Simulation summary

crystal	symmetry	case	method	remark	result
Mg substituting for Co at the Σ11 (113)[1-10] symmetric tilt grain boundary in fluorite CoSi2	-	one solute atom per 0.94 nm²	PBEsol	not checked against measurements	segregation energy from a substitutional site in bulk CoSi2 (negative if bound) (most stable site) -2.34 eV
Al₅V₂Ge₅	Cmcm	r2SCAN-relaxed structure, a < c < b	HSE06 + Boltzmann transport with a constant mean free path	the same calculation in r2SCAN missed its lab check; the mean Hall coefficient's sign depends on the scattering that is assumed	ordinary weak-field Hall coefficient at 295 K (negative if electron-like) (field along a) 0.830 ×10⁻¹⁰ m³/C; ordinary weak-field Hall coefficient at 295 K (negative if electron-like) (field along b) -4.12 ×10⁻¹⁰ m³/C; ordinary weak-field Hall coefficient at 295 K (negative if electron-like) (field along c) -4.30 ×10⁻¹⁰ m³/C; ordinary weak-field Hall coefficient at 295 K (negative if electron-like) (averaged over directions) -2.53 ×10⁻¹⁰ m³/C
single Cu atom adsorbed on clean TaC(100)	-	-	transition-state theory on r²SCAN+rVV10	this method missed its lab check on barriers	rate per path of hopping in the easiest direction (25 °C) 4.2e+08 s⁻¹; rate per path of hopping in the easiest direction (100 °C) 2.2e+09 s⁻¹; rate per path of hopping in the easiest direction (250 °C) 1.5e+10 s⁻¹; rate per path of hopping in the easiest direction (400 °C) 4.3e+10 s⁻¹
reaction Cu(acac)* + H* → Cu* + Hacac* on Al-terminated θ-CuAl2(001)	-	Hacac: acetylacetone (enol), acac: acetylacetonate	rev-vdW-DF2	this method puts whole depositions too far uphill; the surface itself rearranges	reaction energy (each species adsorbed separately) 0.58 eV